Calculated properties

Zr5SnN8 (space group F-43m, cubic); PET-OMAD-S (machine-learned potential) (remark: without LO-TO splitting); highest Γ-point phonon frequency 763 cm^-1